Computed values

1. alpha-cristobalite SiO2 (101) surface carrying 4.9 × 10¹⁴ single silanols/cm², band of the antisymmetric C-H stretch of CH3 bonded to N (the lower in wavenumber of 2 such; 6 modes per cell) at the reacting site after the step O-H* + HfCp(NMe2)3 → O-Hf(NMe2)3* + CpH, 1.6 nm² cell: r2SCAN+rVV10 (remark: such values missed their lab check in r2SCAN+rVV10; the product may have lower forms) intensity-weighted mean harmonic frequency 2979 cm^-1, anharmonic vibrational frequency in the Morse approximation 2844 cm^-1, harmonic band position after H → D exchange 2205 cm^-1